Simulation summary

Formula	Symmetry	Method	Formation energy [eV/atom]
cubic Cu4P4Sn	P-43m	PET-MAD-S 1.6 (machine-learned potential)	0.11
Sn2C3Si3	Pm	DFT-PBE	0.67